We ran r2SCAN+rVV10 on tetragonal Hf3Ge (110)/rhombohedral MoS2 (0001) (remark: this method failed a lab check: work of separation) and found that its interface separation energy is 2.70 J/m2. We ran r2SCAN+rVV10 on Immm V3B4(112) on Cmc21 Ag2GeS3(100) (remark: this method failed a lab check: work of separation) and found that its interface separation energy is 1.42 J/m2. We ran DFT (r2SCAN) on crystalline Pt3Nb on top of a-Al2O3 (remark: a learned potential made the glass) and found that its vacuum work function of the separated metal slab is 4.750 eV and its unrelaxed W_sep is 2.136 J/m2. When a ZrNi/GaN (000-1) Schottky junction is calculated with r2SCAN with HSE06 band edges (remark: this method failed its lab check), the Schottky barrier to the conduction band is 0.13 eV and the Schottky barrier to the valence band is 3.02 eV. We ran r2SCAN+rVV10 on cubic Ni (111)/tetragonal InGaSb2 (100) [zincblende (110)] and found that its smallest cross-interface atomic separation is 2.33 Å and its interface dipole potential is 0.61 eV. We ran HSE06 + SOC on the Al0.8125Ga0.1875N/Al0.25Ga0.75N interface on a (0001) AlN substrate and found that its conduction band offset Ec(Al0.25Ga0.75N) − Ec(Al0.8125Ga0.1875N) is -0.767 eV, its calculated Eg(Al0.8125Ga0.1875N) is 5.180 eV and its calculated Eg(Al0.25Ga0.75N) is 3.856 eV. When tetragonal ZrSiO4 (100) covered by rhombohedral PtTe (0001) is calculated with r2SCAN+rVV10 with HSE06 band edges (remark: this method failed a lab check: a barrier's change between two metals on one substrate), the Schottky barrier to the conduction band is 2.31 eV and the Schottky barrier to the valence band is 4.18 eV. When P63/mmc BN(0001) on Fm-3m TiN(100) is calculated with r2SCAN+rVV10 (remark: an idealized interface; this method failed its lab check), the inverse interfacial capacitance density including ionic relaxation is 0.3 m²/F and the interface contribution to EOT (relaxed ions) is 0.1 Å. We ran DFT (r2SCAN) on an YSi/Si (001) Schottky junction, with segregated Te and found that its interface energy per unit area is 0.78 J/m2. When tetragonal Ti5Si4 (001)/tetragonal HgCdTe2 (001) [zincblende (100)] is calculated with r2SCAN+rVV10, the smallest cross-interface atomic separation is 2.66 Å and the interface dipole potential is -1.13 eV. When NiAl (110)/Sr-terminated orthorhombic perovskite-structured SrZrO3 (101) is calculated with r2SCAN+rVV10 (remark: this method failed a lab check: a work of adhesion's change between two substrates), the work of interfacial separation per unit area is 1.51 J/m2, the Wad (capped at 2γ_metal) is 1.51 J/m2 and the Young–Dupré contact angle is 104 degrees. We ran r2SCAN+rVV10 on cubic Co2FeSi (111)/trigonal CaMg2Bi2 (0001) (remark: this method failed a lab check: work of separation) and found that its interface separation energy is 2.55 J/m2. We ran r2SCAN+rVV10 on Pnma Co2Si(001) on R-3m KDyS2(10-14) and found that its smallest cross-interface atomic separation is 2.27 Å and its interface dipole potential is 1.53 eV. When Al (001)/TiO2 (001) (anatase type) is calculated with r2SCAN+rVV10, the interlayer distance at the interface is 1.62 Å. When PtSn on GaN(0001) is calculated with r2SCAN with HSE06 band edges (remark: this method failed its lab check), the Schottky barrier to the conduction band is 1.12 eV and the Schottky barrier to the valence band is 2.03 eV. When a Ti2AlN/CdSe (10-10) Schottky junction is calculated with r2SCAN with HSE06 band edges (remark: this method failed a lab check: a barrier's change between two contacts on one III–V crystal; this method failed a lab check: a barrier's change between two nitrides or other such compounds on Si or Ge), the Schottky barrier to the conduction band is -0.13 eV and the Schottky barrier to the valence band is 1.54 eV. We ran r2SCAN+rVV10 with HSE06 band edges on P63/mmc Zr(0001) on F-43m AlAs(110) (remark: this method failed a lab check: a barrier's change between two metals on one substrate) and found that its Schottky barrier to the conduction band is 0.67 eV and its Schottky barrier to the valence band is 1.31 eV. We ran r2SCAN with HSE06 band edges on Ni3Zr on amorphous Al2O3 (remark: a learned potential made the glass; doubtful) and found that its Schottky barrier to the valence band is 4.272 eV. We ran r2SCAN+rVV10 on cubic TiC (100)/TaN (11-20) (P-62m) and found that its smallest cross-interface atomic separation is 1.48 Å. We ran r2SCAN with HSE06 band edges on a RhSi/Si (110) Schottky junction, with segregated Li (remark: this method failed its lab check) and found that its Schottky barrier to the conduction band is 0.57 eV and its Schottky barrier to the valence band is 0.55 eV. We ran r2SCAN+rVV10 on cubic BaF2 (111)/W (111) (Im-3m) (remark: this method missed its lab check) and found that its bulk static εzz of the film material (z along the film normal) is 7.33 and its high-frequency relative permittivity ε∞ of the film's bulk crystal along the interface normal is 2.30. When F-43m BeTe(110) on Fm-3m CrN(100) is calculated with r2SCAN+rVV10, the interface separation energy is 0.41 J/m2, the smallest cross-interface atomic separation is 3.07 Å and the interface dipole potential is -0.22 eV. We ran r2SCAN+rVV10 on I4/m Zr5Te4(110) on R3m InGaZnO4(11-20) and found that its smallest cross-interface atomic separation is 1.94 Å and its interface dipole potential is -0.39 eV. We ran r2SCAN+rVV10 on cubic BaTe (100)/rhombohedral ScAlCO (01-12) and found that its interface separation energy is 0.59 J/m2, its smallest cross-interface atomic separation is 2.68 Å and its interface dipole potential is -0.42 eV. When hexagonal Ti2AlN (0001)/monoclinic LiTa3O8 (110) is calculated with r2SCAN+rVV10 (remark: this method failed a lab check: work of separation), the interface separation energy is 2.66 J/m2. When a WSi2/Si (111) Schottky junction, with segregated In is calculated with r2SCAN with HSE06 band edges (remark: this method failed its lab check), the Schottky barrier to the conduction band is 0.57 eV and the Schottky barrier to the valence band is 0.55 eV. We ran r2SCAN+rVV10 on Pm-3m VIr3(110) on F-43m CdSe(110) (remark: this method failed a lab check: work of separation) and found that its interface separation energy is 2.08 J/m2. We ran r2SCAN+rVV10 on tetragonal Bi2O2Se (103)/cubic ZnS (110) and found that its interface separation energy is 0.61 J/m2, its smallest cross-interface atomic separation is 1.97 Å and its interface dipole potential is -0.70 eV. When NbTe2 on InGaP2(110) is calculated with DFT (r2SCAN), the interface energy per unit area is 0.75 J/m2. When C2/m Y2Si2O7(010) on Fm-3m Mg2Sn(110) is calculated with r2SCAN+rVV10, the interface separation energy is 0.97 J/m2, the smallest cross-interface atomic separation is 1.93 Å and the interface dipole potential is -2.30 eV. We ran HSE06 + SOC on the InAs/AlP0.1875Sb0.8125 interface on a (001) InAs substrate and found that its conduction band offset Ec(AlP0.1875Sb0.8125) − Ec(InAs) is 1.156 eV, its valence band offset Ev(InAs) − Ev(AlP0.1875Sb0.8125) is -0.115 eV, its calculated Eg(InAs) is 0.300 eV and its calculated Eg(AlP0.1875Sb0.8125) is 1.340 eV. We ran r2SCAN+rVV10 on monoclinic TaAs2 (10-1)/hexagonal Ru2B3 (10-12) and found that its interface separation energy is 2.29 J/m2, its smallest cross-interface atomic separation is 2.03 Å and its contact potential difference is 0.07 eV.